DFT results

## tetragonal ordered Sr₀.₆₂₅Ca₀.₃₇₅ in I4/mmm
DFT-PBEsol results
remark: doubtful: it includes the strain energy of another functional's geometry
energy of mixing from Sr and Ca in the Fm-3m structure: 17.47 meV/atom